Calculated properties

| compound | case | method | remark | result |
|---|---|---|---|---|
| InSb:C (F-43m, N_C = 9.0×10²⁰ cm⁻³, 6.25% of Sb sites) | periodic doping with neutral atoms, cell held at the pristine r2SCAN+rVV10 size and shape | DFT (r2SCAN) | not checked against measurements | average relative lattice constant change expected on relaxing the supercell -1.476 %; dopant lattice expansion coefficient β = (Δa/a)/N -16.37 Å3; calculated shift in band-gap energy when only the dopants' lattice strain is included 0.270 eV |
| orthorhombic Pmc2₁ MgZnO<sub>2</sub> with Hf at 1.3×10²¹ cm⁻³ on 6.25% of Zn sites | ordered alloy, neutral dopants in a periodic supercell, undoped r2SCAN lattice parameters | DFT (r2SCAN) | not checked against measurements | average relative lattice constant change expected on relaxing the supercell 0.657 %; lattice strain along a if the cell were freed 0.125 %; ε<sub>b</sub>, dopant-induced strain along b with the cell relaxed 0.139 %; lattice strain parallel to c on releasing the cell constraint 1.706 %; dopant lattice expansion coefficient β = (Δa/a)/N 4.96 Å3; calculated shift in band-gap energy when only the dopants' lattice strain is included -0.083 eV |
| MgZnO<sub>2</sub>:Hf (Pmc2₁, No. 26) with Hf substituting for 3.12% of the Zn (6.6×10²⁰ cm⁻³) | ordered alloy, neutral dopants in a periodic supercell, undoped r2SCAN lattice parameters | DFT (r2SCAN) | not checked against measurements | average relative lattice constant change expected on relaxing the supercell 0.340 %; lattice strain along a if the cell were freed 0.136 %; ε<sub>b</sub>, dopant-induced strain along b with the cell relaxed 0.155 %; lattice strain parallel to c on releasing the cell constraint 0.730 %; dopant lattice expansion coefficient β = (Δa/a)/N 5.14 Å3; calculated shift in band-gap energy when only the dopants' lattice strain is included -0.040 eV |
| Zn2SnO4 (P4122) with Hf on 3.12% of the Zn sites (7.7×10²⁰ cm⁻³) | periodic array of neutral dopants, site beside 6 O, at the undoped r2SCAN lattice | DFT (r2SCAN) | not checked against measurements | average relative lattice constant change expected on relaxing the supercell 0.444 %; lattice strain parallel to c on releasing the cell constraint 0.491 %; eigenstrain perpendicular to the c axis 0.421 %; dopant lattice expansion coefficient β = (Δa/a)/N 5.76 Å3; calculated shift in band-gap energy when only the dopants' lattice strain is included -0.057 eV |
| lanthanum-doped R3m InGaZnO<sub>4</sub> with a dopant concentration of 1.4×10²¹ cm⁻³ (11.1% of the gallium sites) | charge-neutral periodic doped supercell, Ga and Zn in different crystal layers, at the pristine r2SCAN lattice parameters | DFT (r2SCAN) | not checked against measurements | average relative lattice constant change expected on relaxing the supercell 0.897 %; lattice strain parallel to c on releasing the cell constraint 0.803 %; eigenstrain perpendicular to the c axis 0.943 %; dopant lattice expansion coefficient β = (Δa/a)/N 6.58 Å3; calculated shift in band-gap energy when only the dopants' lattice strain is included -0.101 eV |
| Zn<sub>2</sub>SnO<sub>4</sub> (P<sub>4122</sub>) with a 6.25% Ta fraction on the Sn sublattice (7.7×10²⁰ cm⁻³) | neutral dopants arranged periodically, cell fixed to the undoped r2SCAN cell | DFT (r2SCAN) | not checked against measurements | average relative lattice constant change expected on relaxing the supercell 0.127 %; lattice strain parallel to c on releasing the cell constraint 0.066 %; eigenstrain perpendicular to the c axis 0.158 %; dopant lattice expansion coefficient β = (Δa/a)/N 1.65 Å3; calculated shift in band-gap energy when only the dopants' lattice strain is included -0.014 eV |